DFT results

With r2SCAN, we obtain for Rh2O3(II)-type alumina an average on-site force constant of Al of 323 N/m and an average on-site force constant of O of 301 N/m.

With r2SCAN+rVV10, we obtain for triclinic CsS3Sn (P-1, no. 2) an average on-site force constant of Cs of 28 N/m, an average on-site force constant of Sn of 213 N/m and an average on-site force constant of S of 122 N/m.

With r2SCAN+rVV10, we obtain for trigonal I6RuZr (P31m, no. 157) an average on-site force constant of Zr of 154 N/m, an average on-site force constant of Ru of 186 N/m and an average on-site force constant of I of 79 N/m.

Calculations on rhombohedral KLuO2 (R-3m, no. 166) with r2SCAN yield an average on-site force constant of K of 57 N/m, an average on-site force constant of Lu of 240 N/m and an average on-site force constant of O of 142 N/m.

Calculations on CaPdSeO6 (P312) with r2SCAN yield an average on-site force constant of Ca of 109 N/m, an average on-site force constant of Pd of 662 N/m, an average on-site force constant of Se of 614 N/m and an average on-site force constant of O of 251 N/m.

Calculations on triclinic Ca2O8Se3 (P-1, no. 2) with r2SCAN yield an average on-site force constant of Ca of 117 N/m, an average on-site force constant of Se of 551 N/m and an average on-site force constant of O of 226 N/m.

Calculations on hexagonal Al9BCaO18Zr (P6_3/m, no. 176) with r2SCAN yield an average on-site force constant of Ca of 122 N/m, an average on-site force constant of Al of 338 N/m, an average on-site force constant of Zr of 441 N/m, an average on-site force constant of B of 661 N/m and an average on-site force constant of O of 301 N/m.

With r2SCAN, we obtain for orthorhombic ordered Sc0.5Al0.5N (Pmc2_1, no. 26) an average on-site force constant of Sc of 294 N/m, an average on-site force constant of Al of 299 N/m and an average on-site force constant of N of 270 N/m.

Calculations on tetragonal CaNa2O12P4 (P4/nbm, no. 125) with r2SCAN yield an average on-site force constant of Na of 61 N/m, an average on-site force constant of Ca of 109 N/m, an average on-site force constant of P of 1027 N/m and an average on-site force constant of O of 384 N/m.

With r2SCAN, we obtain for YMg2Cu9 (P63/mmc) an average on-site force constant of Y of 91 N/m, an average on-site force constant of Mg of 64 N/m and an average on-site force constant of Cu of 110 N/m.

Calculations on tetragonal BeLi2SiTe4 (I-4, no. 82) with r2SCAN+rVV10 yield an average on-site force constant of Li of 39 N/m, an average on-site force constant of Be of 96 N/m, an average on-site force constant of Si of 190 N/m and an average on-site force constant of Te of 111 N/m.

With r2SCAN+U, we obtain for orthorhombic MnNa5O4 (Pmn2_1, no. 31) an average on-site force constant of Na of 67 N/m, an average on-site force constant of Mn of 318 N/m and an average on-site force constant of O of 140 N/m.